formula; method; remark; acceptor level [eV]
GaSb, doped with 10^20.21 cm⁻³ Zn, grown at 700 °C with anion share 0.61; HSE (33% exact exchange) with PBEsol spin-orbit shift; -; 0.0106
cubic GaN crystal with 10^16 magnesium atoms per cubic centimeter, grown at a temperature of 750 °C and an anion share of 1; VASP (PBEsol); -; 0.127
crystal of CuGaSe₂ grown at anion share 1, copper share 0.5 and a temperature of 350 °C, with beryllium doping of 10^15 per cm³; HSE (33% exact exchange); -; 0.0408
Cu₂O grown in a hydrogen ambient (10^0 bar, 880 °C, anion share 0.5) with Na at a doping level of 10^18 cm⁻³; VASP (PBEsol); hydrogen from H2 or its compound with the anion, whichever gives it the lower chemical potential; 0.145
BP:Be ([Be] = 10^17 cm⁻³, growth temperature 1100 °C, anion share 0.5); HSE (25% exact exchange, 33% in cubic BN); -; 0.0820
BAs:Be ([Be] = 10^18 cm⁻³, growth temperature 900 °C, anion share 1); HSE (25% exact exchange, 33% in cubic BN); -; 0.0488
GeO₂:Al ([Al] = 10^16 cm⁻³, growth temperature 950 °C, anion share 1); HSE with 33% exact exchange; -; 0.692
ZnO, doped with 10^18 cm⁻³ Li, grown at 700 °C with anion share 0.8 and 10^0 bar of hydrogen, annealed at 600 °C; VASP (PBEsol with hybrid band edges); hydrogen from H2 or its compound with the anion, whichever gives it the lower chemical potential; 0.400
3C-SiC, doped with 10^19.5 cm⁻³ Al, grown at 1800 °C with anion share 0.8; HSE06 defect energies with charge correction; -; 0.0999